Crystal; System; Theory; Remark; Result
aqueous-phase hydrolysis of the Zn-Se linkage by water in the Zn(OH)(H2O)2-SeH cluster representing ZnSe; hydrolysis pathway, in pure water, 3 extra water molecules treated explicitly; ωB97M-V/SMD//B3LYP-D4; "this method missed its lab check; includes the metal's uptake of water; the metal may hold too few waters"; "electronic energy of the reactant complex relative to the separated reactants -69.3 kJ/mol; electronic energy of the transition state relative to the separated reactants (Zn-Se breaks) -16.7 kJ/mol; electronic energy of the product complex relative to the separated reactants -19.4 kJ/mol"
bare Ge(100), with buckled dimers (p(2×2)); "C atom (bonded to H, C and N; C-C 1.36 Å, C-N 1.38 Å) of intact adsorbed pyrrole, coverage 0.78 per nm²"; r2SCAN ΔSCF on r2SCAN+rVV10 geometries; not checked against measurements; initial-state part of the C 1s shift (relative to C bonded to H, N and C in gaseous pyrrole) 1.65 eV
the reaction CH3CH* → CH2CH* + H* on Al/Cu-terminated θ-CuAl2(101); -; rev-vdW-DF2; -; "C-H distance in the transition state (breaking bond) 1.55 Å; magnitude of the transition state's imaginary frequency (rigid slab) 994 cm-1; net Bader charge on the adsorbate in the transition state -1.06 e; zero-point correction to the forward barrier -0.13 eV"
gaseous Hf(NMe2)(OMe); name: (dimethylamido)(methoxo)hafnium; binary-encounter-Bethe (BEB) theory on G0W0 levels//ωB97X-D3(BJ); not checked against measurements; "electron-impact ionization rate coefficient (Maxwellian electrons, kT = 2 eV) 2.8e-15 m³/s; electron-impact ionization rate coefficient (Maxwellian electrons, kT = 3 eV) 1.2e-14 m³/s; electron-impact ionization rate coefficient (Maxwellian electrons, kT = 5 eV) 4.6e-14 m³/s; electron-impact ionization rate coefficient (Maxwellian electrons, kT = 10 eV) 1.7e-13 m³/s"
Si; (S_Si + Te_Si) complex, lowest formation energy configuration for each q; hybrid DFT (HSE06); -; "transition level above the valence band top at a hydrostatic volume change of -1.5% (+2/+1) 0.782 eV; transition level above the valence band top at a hydrostatic volume change of +1.5% (+2/+1) 0.808 eV; transition level above the valence band top at -2% biaxial strain in the (001) plane in the most favourable orientation (+2/+1) 0.614 eV; transition level above the valence band top at +2% biaxial strain in the (001) plane in the most favourable orientation (+2/+1) 0.581 eV; transition level above the valence band top at -1% strain under uniaxial stress along [110] in the most favourable orientation (+2/+1) 0.721 eV; transition level above the valence band top at +1% strain under uniaxial stress along [110] in the most favourable orientation (+2/+1) 0.779 eV"
clean (111) surface of iridium; "band of the skeletal bend at CH bonded to two C and Ir (mixed with the symmetric Ir-C stretch of CH bonded to two C and Ir; the 4th highest in wavenumber of 4 such; 2 modes per cell) at the reacting site after the step RuCp2 → Ru(C5H5)* + C5H5*, A_cell = 1.0 nm²"; DFT (PBEsol); "not checked against measurements; the product may have lower forms"; infrared intensity (per cell, field normal to the surface) 0.0 km/mol
a shorted capacitor of wurtzite GaN (0001) between Nb(110) electrodes; 8 cation planes thick, bcc Nb strained to fit the film, single domain, at the interface that the polarization points away from; r2SCAN+rVV10; "not checked against measurements; an electrode reconstructed; an interface reacted"; "Bader charge of the nearer half of the electrode 13.30 e/nm²; mean Bader charge of the film's outermost N -1.62 e"
the reactant complex of the gas-phase protolysis Ta(CH3O)2F3 + CH3OH → Ta(CH3O)3F2 + HF; singlet; PW6B95-D3(BJ)//ωB97X-D3(BJ); not checked against measurements; enthalpy at 298 K relative to the separated reactants -84.4 kJ/mol